When the dissociation of adsorbed CH3CH2C into adsorbed CH3CHC and H on Mo/Si-terminated tetragonal MoSi2(110) is calculated with rev-vdW-DF2 (remark: not checked against measurements), the energy change of the surface reaction, each species adsorbed on its own is 0.33 eV.
We ran RPBE//r2SCAN+rVV10 on the etch step (*Ge)2(*GeH)SiH + H2O2(g) → (*Ge)2SiH(OH) + *GeH(OH) (H2O2 breaking the Si-Ge dimer bond; Ge in place of three of the site's Si neighbours) on Si(100) 2×1 with both atoms of every dimer bearing one H (in-plane supercell area: 1.18 nm2) (remark: not checked against measurements) and found that its reaction energy relative to the separated reactants is -3.77 eV.
We ran RPBE//rev-vdW-DF2 on CHCHCHC(CH)CHC* → CCHCHC(CH)CHC* + H* on Rh(111) (remark: not checked against measurements) and found that its energy change of the surface reaction, each species adsorbed on its own is -0.10 eV.
We ran r2SCAN+rVV10 on the etch step *TiCl + *Cl → TiCl2(g) (the Ti is an adatom, and takes Cl from the terrace) on Cl-covered Ti(0001) (0.8 Cl atoms per nm² on the terrace) (in-plane supercell area: 1.19 nm2) (remark: not checked against measurements; r2SCAN+rVV10's magnetism here may be an artefact; the open-shell product is less sure) and found that its net reaction energy after product desorption is 4.69 eV, its product desorption energy is 4.56 eV and its desorption energy of the gaseous product from its lowest adsorbed form found is 4.61 eV.
When the reaction SiMe2(NMe2)2 → C6H17N2Si* + H* (by C-H scission; SiMe2(NMe2)2 = bis(dimethylamino)dimethylsilane) on Mo (110), bare (1.12 nm² periodic slab model) is calculated with r2SCAN+rVV10 (remark: not checked against measurements), the reaction energy from the separated reactants to the adsorbed products, with the surface annealed is -2.79 eV.
We ran HSE06-D3(BJ)//r2SCAN+rVV10 on the reaction [C4H12NSi]* + Ru(tmm)(CO)3 → [C4H12NSi]Ru(tmm)(CO)2* + CO (Ru(tmm)(CO)3 = tricarbonyl(trimethylenemethane)ruthenium) at a full inhibitor layer of bis(dimethylamino)dimethylsilane (bound by SiMe2(NMe2)2 + H* → SiC4H12N* + C2H7N; 1.4 per nm²), less one molecule per cell, on Cu2O(100) with 5.6 bridging OH per nm² (a model of copper's native oxide) (1.43 nm² cell) (remark: not checked against measurements) and found that its reaction energy from the separated reactants to the adsorbed products is 0.60 eV and its energy of the separated products relative to the separated reactants is 0.85 eV.
When the fragmentation of adsorbed CH2CH into CH2 and CH adspecies on Si-terminated t-WSi2(112) is calculated with rev-vdW-DF2 (remark: not checked against measurements; the surface itself rearranges), the energy change of the surface reaction, each species adsorbed on its own is -0.34 eV.
We ran RPBE//rev-vdW-DF2 on the formation of Ru(CH3C(O)CHC(CH2)O)(acac)2* + H* from Ru(acac)3* on Ru(10-11) (acac: acetylacetonate) (remark: this method puts whole depositions too far uphill; close to its periodic image, so may depend on the cell's size) and found that its energy change of the surface reaction, each species adsorbed on its own is -0.65 eV.
When the reaction O-H* + Ru(EtCp)(dmpd) → O-Ru(EtCp)* + Hdmpd (Ru(EtCp)(dmpd) = (2,4-dimethylpentadienyl)(ethylcyclopentadienyl)ruthenium) on amorphous Al2O3 with 7.2 OH/nm² (1.11 nm² periodic slab model) is calculated with optB88-vdW//r2SCAN+rVV10 (remark: not checked against measurements; one patch of a glass that a learned potential made; the slab has a lower form), the reaction energy from the separated reactants to the adsorbed products is -0.62 eV, the energy of the separated products relative to the separated reactants is 0.54 eV and the desorption energy of the gaseous by-product is 1.16 eV.
When the reaction [C7H17NO2Si]H* + Ru(EtCp)2 → [C7H17NO2Si]Ru(EtCp)* + EtCpH (Ru(EtCp)2 = bis(ethylcyclopentadienyl)ruthenium) at a full inhibitor layer of (3-aminopropyl)triethoxysilane (bound by APTES + H* → SiC7H18NO2* + C2H6O; 1.4 per nm²), less one molecule per cell, on amorphous SiO2 with 4.1 OH/nm² (1.45 nm² periodic slab model) is calculated with HSE06-D3(BJ)//r2SCAN+rVV10 (remark: not checked against measurements; one patch of a glass that a learned potential made; other bonds change too; the separated products may be too high; the slab has a lower form), the energy of the separated products relative to the separated reactants is 2.72 eV.
We ran r2SCAN+rVV10//rev-vdW-DF2 on the reaction CNH2* → NH2* + C* on Al-terminated γ-TiAl(110) (remark: not checked against measurements; the slab's lower magnetic state isn't used) and found that its energy change of the surface reaction, each species adsorbed on its own is -0.80 eV.
When the reaction Al(CH3CH(CH2)CH3)Cl* → Al(CH3CH(CH2)CH3)* + Cl* on Al-terminated θ-CuAl2(001) is calculated with rev-vdW-DF2 (remark: this method puts whole depositions too far uphill), the energy change of the surface reaction, each species adsorbed on its own is 0.27 eV.